First-principles data

rhombohedral Sc$_3$CF$_3$ (R$\bar{3}$), two-dimensional structure, 1L; r2SCAN+D3(BJ); cleavage energy 0.49 J/m²
tetragonal Cu$_2$BaO$_4$ (I4$_1$/a), S$_{\mathrm{O}}$ center, 1 out of 16; DD-RSH-CAM; computed widest gap near the Fermi level 2.065 eV; computed gap between filled and empty levels 2.065 eV
tetragonal In$_{12}$La$_3$Mg (P4/mmm), neutral V$_{\mathrm{In}}$ center (site 4 of 5), 32-atom supercell; vdW-DF2; density of states within about 0.4 eV of the Fermi level 0.529 states/eV per atom
(001) orthorhombic Zn$_2$PdBa surface (Cmcm), 7.6 Å thick layer; r2SCAN meta-GGA; mean distance to the nearest neighbour 2.684 Å; distance between the film's outermost nuclei 6.232 Å; shortest distance between two atoms 2.500 Å
(001) tetragonal CrW surface (P4/nmm), 6.0 Å thick layer; BLYP (remark: doubtful: it includes the strain energy of another functional's geometry); surface energy 3.02 J/m²
rhombohedral ZnAg$_4$Mg$_2$Ba (R$\bar{3}$m); PET-OMAD-S (machine-learned potential); formation energy -0.14 eV per atom
(010) orthorhombic InAg$_2$ surface (Pnma), 8.4 Å thick layer; rev-vdW-DF2; work function 4.38 eV
In6N3PAs2 (P31m), (10-10) surface, 17.3 Å film; DFT (PBEsol); density of states within about 0.2 eV of the Fermi level 0.072 states/eV per atom
(11$\bar{2}$0) rhombohedral AuNa$_2$Rb$_3$Sb$_2$ surface (R$\bar{3}$m), 11.5 Å thick layer; HSE06 hybrid DFT; ionization energy 2.88 eV
PdFeCl4 (I-4), Cr substituting for Fe, 1 in 4; WC (remark: doubtful: the moment doesn't fit the electron count, so bands are partly filled on this k-mesh); net spin moment of the cell 14.36 μB; largest spin moment on one atom 3.411 μB
rhombohedral yttrium bromide (YBr$_3$) (R$\bar{3}$), two-dimensional structure, 3 monolayers; HISS; electron affinity 3.02 eV
rhombohedral potassium metaborate (KBO$_2$) (R$\bar{3}$c), neutral V$_{\mathrm{B}}$ center, 48-atom host supercell, chemical potentials taken from the elemental phases; SevenNet-l3i5 (machine-learned potential); formation energy 8.46 eV
orthorhombic Al$_3$MnV$_{12}$ (Pmmm), neutral Vac$_{\mathrm{V}}$ center (site 2 of 5), 32-atom supercell; SG4; density of states within about 0.4 eV of the Fermi level 1.111 states/eV per atom
Rh3CoNi3Al7 (P1), neutral Ni vacancy (next to 8 Al, 2 Ni and 4 Rh), 28-atom cell; r2SCAN meta-GGA; mean outward shift of the defect site's first shell of neighbours -0.021 Å; largest shift of a host atom 0.106 Å
RuCo3CuAl3 (P4mm), neutral Ru-on-Al antisite (next to 8 Al, 4 Co, 1 Cu and 1 Ru), 32-atom cell, from the pure elements; HSE06 hybrid DFT (remark: doubtful: it includes the strain energy of another functional's geometry); formation energy -0.48 eV
hexagonal MnYC$_2$ (P6$_3$/mmc); r2SCAN meta-GGA; density of states within about 0.4 eV of the Fermi level 0.332 states/eV per atom; spin polarisation near the Fermi level 8.46 %; largest spin moment on one atom 2.979 μB
(101) tetragonal Zn$_5$La$_4$Ca surface (P4/mmm), 10.8 Å thick layer; r2SCAN meta-GGA; mean distance to the nearest neighbour 3.082 Å; distance between the film's outermost nuclei 9.953 Å; shortest distance between two atoms 2.772 Å
KAgC2 (P4/mmm); AM05; volume 24.4 Å³ per atom
tetragonal Zr$_2$Sr$_2$Sb$_2$OF$_2$ (I4/mmm), neutral V$_{\mathrm{Sr}}$ center, 36-atom host supercell, chemical potentials taken from the elemental phases; r2SCAN+SOC (remark: doubtful: it includes the strain energy of another functional's geometry); formation energy 3.91 eV
SrCaZnP2 (Cmc21), (010) surface, 8.0 Å film; r2SCAN meta-GGA; surface energy 0.93 J/m²
(010) orthorhombic Cu$_4$Co$_3$ surface (Imm2), 8.9 Å thick layer; DFT (PBEsol); density of states within about 0.2 eV of the Fermi level 0.959 states/eV per atom; spin polarisation near the Fermi level -65.44 %; largest spin moment on one atom 1.824 μB
tetragonal PdRhFe (P4/nmm); PBEsol+SOC; computed band gap 0.00 eV
monoclinic Ga$_5$PAs$_3$Sb (Cm), Sn$_{\mathrm{Sb}}$ center, 1 out of 5; r2SCAN meta-GGA; substitution energy 0.95 eV
tetragonal Hf$_3$Te$_2$ (I4/mmm), Cu$_{\mathrm{Hf}}$ center (13-fold site), 1 out of 15; rVV10; substitution energy 1.26 eV